B_Si substitutional defect at the Si(001)/C49-TiSi₂(010) interface, 1.69×10¹⁴ cm⁻² by HSE (remark: another sort of site lies lower; the contact is strongly strained; the reference site may not be converged; an idealized interface; the same calculation in r2SCAN failed its lab check) => segregation energy (from the interior of Si) -0.66 eV, segregation energy (from the interior of C49-TiSi2) 0.52 eV, partition energy (inside C49-TiSi2 less inside Si) -1.18 eV
Pt(001) contact on GaAs(001) with As replaced by Se at the interface, 1.56×10¹⁴ cm⁻² by HSE (remark: the reference site may not be converged; a lone dopant may differ; an idealized interface; the same calculation in r2SCAN failed its lab check on Si and Ge) => segregation energy (from the interior of GaAs) -1.30 eV
Si→C substitution at the CoSi₂/Si(111) interface (type A), 1.95×10¹⁴ cm⁻² by HSE (remark: another sort of site lies lower; the contact is strongly strained; a lone dopant may differ; an idealized interface; the same calculation in r2SCAN failed its lab check) => segregation energy (from the interior of Si) -0.05 eV, segregation energy (from the interior of CoSi2) -1.71 eV, partition energy (inside CoSi2 less inside Si) 1.66 eV
substitutional Zn on the Al or Ga site at the Al₀.₂₅Ga₀.₇₅As/GaAs(001) heterointerface, 0.78×10¹⁴ cm⁻² by r²SCAN => segregation energy (from the interior of GaAs) 0.02 eV, segregation energy (from the interior of Al0.25Ga0.75As) -0.07 eV